Task: estimate the DD-PBE0 on HSE06 geometries result for a nearest-neighbor Si_Hf–Zr_Hf pair in ferroelectric orthorhombic HfO₂ (charge -1, spin 1/2, about C1 symmetry, nucleus: O with 1 Zr at 2.08 Å and 2 Hf at 2.08 to 2.19 Å, 2.56 Å from the atom with the most spin) (remark: the electron may be partly the host's own).
Answer: ¹⁷O hyperfine coupling (Axx + Ayy + Azz)/3 -24.8 MHz, uniaxial hyperfine constant b of the oxygen-17 nucleus (A∥ = a + 2b) -3.43 MHz, nuclear quadrupole coupling constant of ¹⁷O 1.44 MHz and net unpaired spin inside the atomic Voronoi polyhedron 0.035 electrons

Q: What does r2SCAN on HSE06 geometries give for N on O's site next to Si on Al's site in θ-Al2O3 [C2/m] (charge +1, spin 1/2, on the Al site with 4 O at a mean 1.77 Å and the O site with 3 Al at a mean 1.79 Å, about C1 symmetry, nucleus: O with 1 Si at 1.64 Å and 2 Al at 1.97 to 1.98 Å, 2.69 Å from the atom with the most spin) (remark: in a test radical the isotropic part was over 25% off the all-electron value)?
A: The ¹⁷O hyperfine coupling (Axx + Ayy + Azz)/3 is -3.58 MHz and the uniaxial hyperfine constant b of the oxygen-17 nucleus (A∥ = a + 2b) is -4.34 MHz.

Q: What does r2SCAN on HSE06 geometries give for Ga on Si's site next to Ge on Si's site in α-quartz SiO2 [P3221] (charge 0, spin 1/2, about C1 symmetry, nucleus: O with 1 Si at 1.60 Å and 1 Ga at 1.78 Å, 2.75 Å from the atom with the most spin) (remark: HSE06, which gave the structure, may spread the hole too far; in a test radical the isotropic part was over 25% off the all-electron value)?
A: The ¹⁷O hyperfine coupling (Axx + Ayy + Azz)/3 is -16.3 MHz and the uniaxial hyperfine constant b of the oxygen-17 nucleus (A∥ = a + 2b) is -18.0 MHz.

Q: What does r2SCAN on HSE06 geometries give for a nearest-neighbor F_O–Ge_Zr pair in monoclinic ZrO₂ (charge 0, spin 1/2, on the O site with 3 Zr at a mean 2.09 Å, about C1 symmetry, nucleus: O with 3 Zr at 2.11 to 2.19 Å, 2.43 Å from the atom with the most spin) (remark: this charge is never the stable one; in a test radical the isotropic part was over 25% off the all-electron value)?
A: The ¹⁷O hyperfine coupling (Axx + Ayy + Azz)/3 is -35.6 MHz and the uniaxial hyperfine constant b of the oxygen-17 nucleus (A∥ = a + 2b) is -7.77 MHz.

Q: What does HSE06 give for Co on Hf's site in HfZrO4 [Pc] (polar orthorhombic phase, Hf and Zr in alternate (001) planes, charge -2, spin 3/2, about C1 symmetry, nucleus: O with 1 Zr at 2.05 Å, 1 Hf at 2.07 Å and 1 Co at 2.08 Å, 2.08 Å from the atom with the most spin)?
A: The ¹⁷O hyperfine coupling (Axx + Ayy + Azz)/3 is -11.8 MHz, the uniaxial hyperfine constant b of the oxygen-17 nucleus (A∥ = a + 2b) is -2.14 MHz, the nuclear quadrupole coupling constant of ¹⁷O is 1.71 MHz, the quadrupole asymmetry parameter is 0.71, the net unpaired spin inside the atomic Voronoi polyhedron is 0.033 electrons and the s-orbital spin population in the atom's PAW sphere is 0.004 electrons.

Q: What does r2SCAN on HSE06 geometries give for a nearest-neighbor Al_Ti–Hᵢ pair in rutile (TiO₂) (charge -1, spin 1/2, about C1 symmetry, nucleus: O with 3 Ti at 1.88 to 2.04 Å, 2.04 Å from the atom with the most spin) (remark: in a test radical the isotropic part was over 25% off the all-electron value)?
A: The ¹⁷O hyperfine coupling (Axx + Ayy + Azz)/3 is 3.38 MHz and the uniaxial hyperfine constant b of the oxygen-17 nucleus (A∥ = a + 2b) is -1.83 MHz.

Task: estimate the DD-PBE0 on HSE06 geometries result for a nearest-neighbor P_Si–Hᵢ pair in hafnon (HfSiO₄) (charge -1, spin 1/2, about C1 symmetry, nucleus: O with 1 Si at 1.63 Å and 2 Hf at 2.12 to 2.27 Å, 3.17 Å from the atom with the most spin) (remark: this charge is never the stable one).
Answer: ¹⁷O hyperfine coupling (Axx + Ayy + Azz)/3 -19.1 MHz, uniaxial hyperfine constant b of the oxygen-17 nucleus (A∥ = a + 2b) -3.15 MHz and net unpaired spin inside the atomic Voronoi polyhedron 0.031 electrons

Q: What does DD-PBE0 on HSE06 geometries give for a nearest-neighbor Ti_Mg–Hᵢ pair in MgO [Fm3̄m, no. 225] (charge -1, spin 1, about C3v symmetry, nucleus: O with 6 Mg at 2.00 to 2.23 Å and 1 H at 2.05 Å, 3.74 Å from the atom with the most spin)?
A: The ¹⁷O hyperfine coupling (Axx + Ayy + Azz)/3 is 3.00 MHz, the uniaxial hyperfine constant b of the oxygen-17 nucleus (A∥ = a + 2b) is 0.22 MHz, the nuclear quadrupole coupling constant of ¹⁷O is 1.65 MHz and the net unpaired spin inside the atomic Voronoi polyhedron is -0.005 electrons.